Computed values

amorphous InGaZnO4 (cooled at 270 K/ps), O atom (bonded to 1 Ga and 3 Zn at 1.82 to 2.35 Å), defect-free, quenched sample 5 by HSE06 on r²SCAN geometries (remark: such values missed their lab check; a learned potential made the glass) => quadrupole coupling C_Q of ¹⁷O 3.45 MHz
Si in Fd-3m, primary knock-on silicon atom, T = 0 K, 144 atoms, CN = 4 (Si), initial velocity along [0.78 0.26 1], 25° off the PKA→bonded neighbor vector, impact parameter b = 0.9 Å to Si 3.7 Å ahead by r²SCAN molecular dynamics (remark: not checked against measurements; may be too low, as the damage wasn't relaxed) => threshold displacement energy (for any lasting damage) 19.7 eV, threshold displacement energy (for a Frenkel pair, not necessarily of the struck atom) 19.7 eV
gas-phase dissociative electron attachment e⁻ + chd → C6H7⁻ (SMILES [CH]1C=CC=CC1) + H, parent molecule: 1,3-cyclohexadiene by PBE0-D3(BJ)//ωB97X-D3(BJ) (remark: not checked against measurements) => thermochemical threshold energy at 0 K 2.57 eV
rutile TiO2 with 4 Al for Ti and 2 O vacancies in 12 formula units, one quasi-random cell, stress-free, space group Pm, the ideal rutile cell's axes a ≤ b by DFT-PBEsol (remark: the same calculation in PBEsol on the r2SCAN+rVV10 structure missed its lab check) => optical permittivity along a 5.29, optical permittivity along b 5.29, optical permittivity along c 6.02
β-Ga<sub>2</sub>O<sub>3</sub> (space group C2/m) doped with 1.6×10²¹ cm⁻³ Ta (4.17% substitution on the Ga sublattice), r2SCAN cell dimensions of the dopant-free crystal, periodic neutral dopants on 6-coordinate sites with O ligands, spin-orbit effects excluded by DFT-r2SCAN (remark: not checked against measurements) => band velocity relative to the undoped band's (corrected for the array's band folding, at the Fermi surface) 0.96, spectral weight kept by the unfolded band (at the Fermi surface) 95 %, share of the band on Ta (at the Fermi surface) 2.2 %, share of the band on the replaced atom before doping (at the Fermi surface) 2.0 %
Mo(110)-(2×1) with 0.5 ML of O in threefold hollow sites, W atom (bonded to 6 F, and to O of the surface) of intact adsorbed WF6, adsorbed at a surface density of 0.89 × 10¹⁴ per cm² by r²SCAN ΔSCF on r²SCAN+rVV10 geometries (remark: its lab check passed, but had no case like this; its calibration, in a metal, may not carry over; less sure for a transition metal in a compound) => core-level W 4f7/2 binding energy (from the Fermi level, calibrated to one measured line) 35.05 eV
clean (0001) surface of ruthenium, reaction [C2H5S]* + Ru(EtCp)2 → EtCp* + [C2H5S]Ru(EtCp) (Ru(EtCp)2 = bis(ethylcyclopentadienyl)ruthenium) at a full inhibitor layer of diethyl sulfide (bound by Et2S → C2H5S* + C2H5*; 2.5 per nm²), surface cell area 1.57 nm² by optB88-vdW//r²SCAN+rVV10 (remark: not checked against measurements) => reaction energy (from the separated reactants to the adsorbed products) 0.89 eV, reaction energy (from the separated reactants to the separated products) 2.35 eV
the gas-phase dissociative electron attachment e⁻ + Al(OH) → Al⁻ + OH by PBE0-D3(BJ)//ωB97X-D3(BJ) (remark: not checked against measurements) => thermochemical threshold energy at 0 K 4.89 eV